DFT results

crystal; system; method; remark; result
nitrogen on oxygen's site with extra fluorine near the interface of amorphous SiO2 on amorphous InGaZnO4, model 2; 3.5 angstroms inside the InGaZnO4 (amorphous) from interface 1; HSE06 hybrid DFT; "one site in one model; a metastable level; the glass itself may hold the carrier; includes a wider rearrangement of the stack; its depth differs with its charge; this method missed its lab check"; (0/-1) charge transition level above the a-InGaZnO4 VBM 2.26 eV
Cu substituting for Ga near the a-Al2O3/a-InGaZnO4 interface; 1.9 angstroms inside the InGaZnO4 (amorphous) from interface 1; HSE06 hybrid DFT; "one site in one model; a metastable level; includes a wider rearrangement of the stack; involves a charge at which the stack's own anions bond to each other; its depth differs with its charge"; (+2/+1) charge transition level above the a-InGaZnO4 VBM 1.35 eV